Simulation summary

crystal	space group	method	result
Mn5Si3-type Zr5Si3	P63/mcm	DFT-r2SCAN	λ⟨ω²⟩ (r2SCAN, with any SOC correction) 137 meV²; ω_log (r2SCAN, with any SOC correction) 20.1 meV
V5Ga2C3	No. 166	DFT-r2SCAN	λ⟨ω²⟩ (r2SCAN, with any SOC correction) 669 meV²; ω_log (r2SCAN, with any SOC correction) 37.2 meV
δ′-dititanium nitride	-	DFT-r2SCAN	λ⟨ω²⟩ (r2SCAN, with any SOC correction) 457 meV²; ω_log (r2SCAN, with any SOC correction) 26.5 meV
Y3GaN	Pm-3m	DFT-r2SCAN	λ⟨ω²⟩ (r2SCAN, with any SOC correction) 174 meV²; ω_log (r2SCAN, with any SOC correction) 19.2 meV
Pd6Ag2P	No. 225	DFT-r2SCAN	λ⟨ω²⟩ (r2SCAN, with any SOC correction) 62 meV²; ω_log (r2SCAN, with any SOC correction) 10.5 meV
V5SiC2	No. 140	DFT-r2SCAN	λ⟨ω²⟩ (r2SCAN, with any SOC correction) 569 meV²; ω_log (r2SCAN, with any SOC correction) 37.9 meV
cobalt digermanide (CoGe2)	No. 64	DFT-r2SCAN	λ⟨ω²⟩ (r2SCAN, with any SOC correction) 112 meV²; ω_log (r2SCAN, with any SOC correction) 19.5 meV
titanium trialuminide (TiAl3)	No. 139	DFT-r2SCAN	λ⟨ω²⟩ (r2SCAN, with any SOC correction) 158 meV²; ω_log (r2SCAN, with any SOC correction) 30.5 meV
Sc5Hf3N8	No. 166	Eliashberg theory (on r2SCAN's linear response, with PBEsol's spin-orbit correction)	λ⟨ω²⟩ (r2SCAN, with any SOC correction) 872 meV²; ω_log (r2SCAN, with any SOC correction) 42.0 meV
Ca3MgO	Pm-3m	DFT-r2SCAN	λ⟨ω²⟩ (r2SCAN, with any SOC correction) 90 meV²; ω_log 18.3 meV
Ni4Si	No. 87	DFT-r2SCAN	λ⟨ω²⟩ (r2SCAN, with any SOC correction) 110 meV²; ω_log 22.0 meV
Ir2Pt	No. 164	Eliashberg theory (on r2SCAN's linear response, with PBEsol's spin-orbit correction)	λ⟨ω²⟩ (r2SCAN, with any SOC correction) 130 meV²; ω_log (r2SCAN, with any SOC correction) 15.2 meV
zirconium nitride (ZrN)	No. 194	DFT-r2SCAN	λ⟨ω²⟩ (r2SCAN, with any SOC correction) 288 meV²; ω_log (r2SCAN, with any SOC correction) 35.3 meV
Pd3S	No. 63	DFT-r2SCAN	λ⟨ω²⟩ (r2SCAN, with any SOC correction) 72 meV²; ω_log (r2SCAN, with any SOC correction) 12.6 meV
fcc iridium	-	Eliashberg theory (on r2SCAN's linear response, with PBEsol's spin-orbit correction)	λ⟨ω²⟩ (r2SCAN, with any SOC correction) 147 meV²; ω_log 17.9 meV
In2SnTe3	I4/mmm	Eliashberg theory (on r2SCAN's linear response, with PBEsol's spin-orbit correction)	λ⟨ω²⟩ (r2SCAN, with any SOC correction) 55 meV²; ω_log (r2SCAN, with any SOC correction) 7.8 meV
Nb3B2	P4/mbm	DFT-r2SCAN	λ⟨ω²⟩ (r2SCAN, with any SOC correction) 305 meV²; ω_log (r2SCAN, with any SOC correction) 32.1 meV
Y2GaP	Cmcm	DFT-r2SCAN	λ⟨ω²⟩ (r2SCAN, with any SOC correction) 105 meV²; ω_log (r2SCAN, with any SOC correction) 16.0 meV
Mo2Ir3B5	No. 44	Eliashberg theory (on r2SCAN's linear response, with PBEsol's spin-orbit correction)	λ⟨ω²⟩ (r2SCAN, with any SOC correction) 547 meV²; ω_log (r2SCAN, with any SOC correction) 25.5 meV
yttrium monoxide (YO)	No. 166	DFT-r2SCAN	λ⟨ω²⟩ (r2SCAN, with any SOC correction) 92 meV²; ω_log (r2SCAN, with any SOC correction) 16.2 meV